{"formula": "VAu3", "sg": "P4/nmm", "case": "(100) surface, 9.3 Å film", "xc": "hybrid DFT (HSE06)", "remark": "doubtful: it includes the strain energy of another functional's geometry", "surface energy [J/m2]": 1.1}